Simulation summary

crystal & theory & stretched Hf-N bond length in the TS geometry (bond breaking) [Å] & modulus of the imaginary harmonic frequency of the transition structure on a rigid slab [cm⁻¹] & net Bader charge of the adsorbate at the transition state [e] & ΔZPE‡ (forward) [eV] \\
\hline
reaction Hf(N(CH3)2)3(NH3)* → Hf(N(CH3)2)2(NH3)* + N(CH3)2* on Hf/N-terminated HfN(100) & rev-vdW-DF2 & 3.73 & 130 & -0.97 & -0.06 \\